Simulation summary

[r2SCAN+rVV10] R-3m CdCl2(0001) on F-43m GaAs(111)B: work of separation (WoS) = 0.213 J m-2, shortest interfacial contact distance = 2.60 angstrom, interface dipole Δ = -0.495 eV
[r2SCAN+rVV10] ZrO2 (100) [P4_2/nmc] grown on Sr2SnS4 (100) [Ama2]: work of separation (WoS) = 0.906 J m-2, shortest interfacial contact distance = 2.43 angstrom, interface dipole Δ = 0.533 eV
[DFT-r2SCAN] Os2Re2MoTi11B16 (Pmm2, no. 25): mass density = 7.96 g/cm3, formation energy with respect to competing phases = 18 meV atom⁻¹, atomisation energy per atom = 6.82 eV per atom, N(E_F) = 0.16 per eV per atom
[r2SCAN+rVV10] PaIr3 (100) [Pm-3m] grown on LaCuOS (001) [P4/nmm]: shortest interfacial contact distance = 2.47 angstrom, interface dipole Δ = 0.304 eV
[r2SCAN+rVV10] V(110) on Y2SiO5(−111) (X2 oxyorthosilicate structure) (remark: this method failed a lab check: a work of adhesion's change between two substrates): interfacial cleavage energy = 1.78 J m-2, work of adhesion W_ad (at most 2γ_metal) = 1.78 J m-2, equilibrium wetting angle θ_eq = 113 degrees
[DFT-r2SCAN] MgMoN2 (P63/mmc): mass density = 6.39 g/cm3, formation energy with respect to competing phases = -222 meV atom⁻¹, atomisation energy per atom = 5.30 eV per atom
[r2SCAN+rVV10] NaCl (110) [Fm-3m] grown on GeS (100) [Pnma]: work of separation (WoS) = 0.269 J m-2, shortest interfacial contact distance = 3.04 angstrom, interface dipole Δ = 0.0936 eV
[r2SCAN+rVV10] Pnma ZrPtGe(100) on Fm-3m NaCl(100): shortest interfacial contact distance = 2.67 angstrom, interface dipole Δ = 2.06 eV
[r2SCAN+rVV10] Pd13Te3 (100) [Fd-3m] grown on KCl (100) [Fm-3m]: shortest interfacial contact distance = 2.71 angstrom, interface dipole Δ = 1.79 eV
[r2SCAN+rVV10 with HSE06 band edges] Fm-3m CdF2(111) on F-43m ZnS(111)A, fit 2: E_v(film) - E_v(substrate) = -3.61 eV, E_c(film) - E_c(substrate) = -1.79 eV
[r2SCAN+rVV10 with HSE06 band edges] NaCl (100) [Fm-3m]/K2HgO2 (001) [I4/mmm] heterojunction, fit 2: E_v(film) - E_v(substrate) = -2.62 eV, E_c(film) - E_c(substrate) = 0.779 eV
[r2SCAN+rVV10] CaSe (100) [Fm-3m] grown on GaBO3 (10-11) [R-3c]: work of separation (WoS) = 0.720 J m-2, shortest interfacial contact distance = 2.11 angstrom, interface dipole Δ = -0.669 eV
[r2SCAN+rVV10 with HSE06 band edges] ZrO2 (111) [Fm-3m]/HfO2 (111) [Fm-3m] heterojunction: E_v(film) - E_v(substrate) = -0.135 eV, E_c(film) - E_c(substrate) = -0.571 eV
[DFT-r2SCAN] Ni7Ta6 (R-3m, no. 166): mass density = 14.02 g/cm3, formation energy with respect to competing phases = 38 meV atom⁻¹, atomisation energy per atom = 6.44 eV per atom, N(E_F) = 0.77 per eV per atom
[DFT-r2SCAN] V5Ti3C3 (P4/mmm, no. 123): magnetization M = 0.0 μ_B/atom
[r2SCAN+rVV10] LiF (100) [Fm-3m] grown on InGaAs2 (112) [P-4m2] [zincblende (110)]: work of separation (WoS) = 0.188 J m-2, shortest interfacial contact distance = 2.48 angstrom, interface dipole Δ = -1.10 eV
[r2SCAN+rVV10] zirconium trialuminide (P4/mmm, no. 123), partner: Al(001): interfacial adhesion work W_adh with Al(001) at the r²SCAN+rVV10 level = 3.20 J m-2, ratio of work of adhesion to work of cohesion for the interface with Al(001) (DFT, r2SCAN+rVV10) = 1.31
[r2SCAN+rVV10] Pm-3m SmRh(110) on Fm-3m ZrO2(110): shortest interfacial contact distance = 2.33 angstrom, interface dipole Δ = 0.443 eV
[DFT-r2SCAN] Si2H2Se3 (P61): mass density = 2.86 g/cm3, formation energy with respect to competing phases = 15 meV atom⁻¹, atomisation energy per atom = 3.42 eV per atom
[r2SCAN+rVV10] Im-3m Mo(100) on P4/mbm YB4(001): work of separation (WoS) = 5.57 J m-2, shortest interfacial contact distance = 2.16 angstrom, work function of the film minus that of the substrate = -0.804 eV
[HSE06 + SOC] junction between InAs1−xPx (x = 0.5) and In0.25Al0.6875Ga0.0625As (substrate: InP(001)): E_c(second layer) - E_c(first layer) = 0.722 eV, E_v(first layer) - E_v(second layer) = 0.143 eV, calculated energy gap of the first layer = 0.834 eV, calculated energy gap of the second layer = 1.70 eV
[r2SCAN+rVV10] GeSe (100) [Pnma] grown on CuGaO2 (01-12) [R-3m]: work of separation (WoS) = 0.543 J m-2, shortest interfacial contact distance = 2.75 angstrom, interface dipole Δ = -0.192 eV
[r2SCAN+rVV10 with HSE06 band edges] Sr2TiO4 (110) [I4/mmm]/BeS (110) [F-43m] heterojunction: E_v(film) - E_v(substrate) = -1.45 eV, E_c(film) - E_c(substrate) = -1.99 eV
[r2SCAN+rVV10] MgCl2 (0001) [P-3m1] grown on SnSe (100) [Pnma], fit 2: work of separation (WoS) = 0.231 J m-2, shortest interfacial contact distance = 3.64 angstrom, interface dipole Δ = -0.163 eV